ωB97X-D3(BJ) gives the exchange reaction HfH2Cl2(g) + SiH4(g) → HfH3Cl(g) + SiH3Cl(g) a r_Hf–H (new bond in product 1) of 1.85 Å, a Mayer's bond order for the new hafnium-hydrogen bond in the first-listed product of 0.97, a Hf Hirshfeld charge (first product) of 0.72 e, a newly formed Si–Cl bond distance in product 2 of 2.05 Å, a Mayer bond index for the Si-Cl bond formed in the second product of 1.13 and a net charge on Si in the second product from Hirshfeld population analysis of 0.34 e.